Crystal & Symmetry & System & Method & Remark & Result & expt. \\
\hline
NaCuO & Cmme & (100) surface & DFT (r2SCAN) & may be polar & surface formation energy 1.2 J m⁻² & - \\
Fe$_2$F$_5$ & #2 & - & r²SCAN+U & the magnetic order is undecided & net spin moment 0.0 μB per atom & - \\
MgGeP$_2$ & #115 & (112) surface plane & DFT (r2SCAN) & - & valence band maximum below the vacuum level 5.4 eV & - \\
GaAlS$_3$ & #8 & (310) surface plane & r²SCAN+rVV10 & - & surface formation energy 0.7 J m⁻² & - \\
Cu$_3$GeSe$_4$ & #121 & - & isotropic Eliashberg theory in r²SCAN & - & T$_c$ (iso. Eliashberg, r2SCAN) 0.0 K & - \\
Co$_4$PtGa$_5$ & #123 & - & DFT (r2SCAN) & - & compression modulus 187 GPa & - \\
Rb$_2$Te$_2$ & #194 & - & r²SCAN+rVV10 & - & density 3.91 g cm⁻³; energy above the lowest-energy combination of other phases 31 meV atom⁻¹; atomization energy per atom 2.67 eV per atom & - \\
Cs$_2$MgGeTe$_4$ & #15 & - & r²SCAN+rVV10 & - & density 4.43 g cm⁻³; energy above the lowest-energy combination of other phases 18 meV atom⁻¹; atomization energy per atom 3.05 eV per atom & - \\
Mg(VO)$_2$(PO$_4$)$_2$ & #14 & - & r²SCAN+U & - & enthalpy of formation -2.6 eV per atom & - \\
CuGaGeSiAs2P2 & P1 & (01-1) surface & DFT (r2SCAN) & may be polar & surface formation energy 0.9 J m⁻² & - \\
KH & #194 & - & DFT (r2SCAN) & - & enthalpy of formation -0.3 eV per atom & KH (Fm-3m): formation enthalpy -57.8 kJ/mol (298 K, standard heat of formation) \\
Y2Zr2O7 & P-1 & - & DFT (r2SCAN) & - & density 5.48 g cm⁻³; energy above the lowest-energy combination of other phases 24 meV atom⁻¹; atomization energy per atom 7.40 eV per atom & - \\
Sc$_2$SiBSe & #194 & - & DFT (r2SCAN) & - & average volume per atom 16 Å^3/atom & - \\
KNiF5 & P212121 & - & r²SCAN, harmonic & - & r2SCAN wavenumber of the lowest Γ-point optical phonon (negative when imaginary) 38 cm-1; r2SCAN maximum zone-center phonon frequency without the nonanalytic correction 703 cm-1; softest cell-doubling zone-boundary phonon in r2SCAN (imaginary frequencies given as negative) 26 cm-1; softest unstable phonon frequency calculated with the r2SCAN functional (negative, or 0 if there is none) 0 cm-1; highest frequency in the r²SCAN phonon dispersion 714 cm-1; mean vibrational frequency from the r²SCAN functional 308 cm-1 & - \\
ordered Hf$_{0.5}$Ti$_{0.5}$O$_2$ & #15 & (010) surface plane & DFT (r2SCAN) & - & surface formation energy 0.8 J m⁻² & - \\
ScCr(BO$_3$)$_2$ & #148 & temperature: 300 & DFT (r2SCAN) & without scattering by spins & largest eigenvalue of κ$_{lat}$ (r2SCAN, phonon BTE, T = 300 K) 26.18 W/(m K); Tr(κ$_L$)/3 of the isotopically pure material at 300 K (BTE, r2SCAN functional) 24.64 W/(m K); r2SCAN phonon thermal conductivity in the a direction at 300 K from Boltzmann transport theory 26.18 W/(m K); lattice contribution to the thermal conductivity along b at 300 K (Boltzmann transport, r2SCAN meta-GGA) 26.18 W/(m K); phonon thermal conductivity along the c axis at 300 K from r2SCAN Boltzmann transport calculations 20.79 W/(m K) & - \\
Sc$_2$OS & #160 & - & DFT (r2SCAN) & - & modulus of elasticity in shear 94 GPa; Young's modulus E 228 GPa & - \\
CuTe5 & Cmcm & - & rev-vdW-DF2 & - & theoretical E$_{gap}$ 0.0 eV & - \\
LaGeSbO$_6$ & #149 & - & hybrid DFT (HSE06) & - & theoretical E$_{gap}$ 5.5 eV & - \\
Y$_4$NiN$_3$ & #63 & - & DFT (r2SCAN) & - & net spin moment 0.0 μB per atom & - \\
KVCl6 & I-4 & (123) surface & r²SCAN+rVV10 & - & surface formation energy 0.1 J m⁻² & - \\
Y5HfN6 & C2/m & - & DFT (r2SCAN) & - & enthalpy of formation -2.0 eV per atom & - \\
YAlO3 & Pnma & - & DFT (r2SCAN) & - & enthalpy of formation -3.6 eV per atom & formation enthalpy -1813.4 kJ/mol, or -3.7589 eV/atom (perovskite, 298 K) \\
RuP$_3$ & #204 & - & r²SCANh & - & theoretical E$_{gap}$ 0.0 eV & - \\
FeZn & #123 & (100) surface plane & DFT (r2SCAN) & - & surface formation energy 2.0 J m⁻² & - \\
AgCu3O2 & Cmce & - & r²SCAN+U & - & compression modulus 94 GPa & - \\
BeI2 & I41/acd & (102) surface & r²SCAN+rVV10 & - & surface formation energy 0.2 J m⁻² & - \\
Th$_2$P$_3$S & #51 & (001) surface plane & r²SCAN+rVV10 & - & work function Φ 4.4 eV & - \\
PF$_3$ & #160 & - & HSE06+D3 & - & theoretical direct gap E$_g$^dir 7.67 eV; density 1.95 g cm⁻³ & - \\
Sr2Rh4IrB4 & Fmmm & - & DFT (r2SCAN) & - & net spin moment 0.0 μB per atom & - \\
Li2CdPO3N & Pmn21 & - & hybrid DFT (HSE06) & - & enthalpy of formation -1.7 eV per atom & - \\
LiZrSe2 & Fd-3m & - & DFT (r2SCAN) & - & width of the transparency window above the lowest plasmon 0.74 eV; width of the photon-energy interval showing hyperbolic behaviour 0.00 eV; chroma 16; L* 52; a* value -10; colour coordinate b* -12 & - \\